* SrRbH2F in P4/mmm: PBEsol bulk modulus K 27 GPa
* Ca2PSb2 in Immm: PBEsol calculated VBM–CBM gap 0.0 eV
* ZrHfS2Te2 in P-3m1: vdW-DF volume 29 Å^3/atom
* TaTiHf2Nb2Si4 in P2/m: PET-OMat-S (machine-learned potential) bulk modulus K 168 GPa
* PdAgMn4Nb6 in I4/mmm: rSCAN (remark: doubtful: it includes the strain energy of another functional's geometry) formation energy from the elements 0.1 eV/atom
* hexagonal mercuric oxide, +4.5% equibiaxial strain in (11-20): TASK calculated direct band gap 2.230 eV
* Cd3HgF8 in Pm: PBEsol (remark: doubtful) hole effective mass m_h* harmonically averaged over directions 5.277 m0
* InScY2O in P4/mmm: HSE06 calculated VBM–CBM gap 0.0 eV